We ran DFT (PBEsol) on isolated Mn(ads) at step B (triangular microfacet) of Ru(0001) and found that its distance to the nearest Ru atom at the step's foot is 2.45 Å, its net Bader charge at the bottom of the step is 0.50 e and its magnitude of the Hirshfeld spin moment at the step's foot is 3.72 μB.
We ran DFT (PBEsol) on a single W adatom on Cu(111) with 0.25 ML Ru substituted into the top layer (remark: the added element's arrangement is assumed) and found that its shortest interatomic distance to Ru at the top of the lowest hopping barrier is 2.25 Å, its h_TS of the easiest hop (zero at the clean surface's outermost atom) is 1.42 Å, its Bader charge at the saddle point of the lowest-barrier hop is 0.52 e and its abs(m_s) of the adatom from Hirshfeld partitioning, saddle point of the lowest-barrier hop is 0.45 μB.